Computed values

Cd3LiRbO4 (space group Cm); DFT (PBEsol); effective mass of electrons: 0.21 m₀
Ti4As3 (space group I-43d), Ga substituting for As (Ga_As), 1/12 substitution; DFT (r2SCAN); a-axis lattice constant: 7.668 angstrom; average of the 8 shortest interatomic distances from the doping site: 2.679 angstrom; volume change per atom: -0.008 %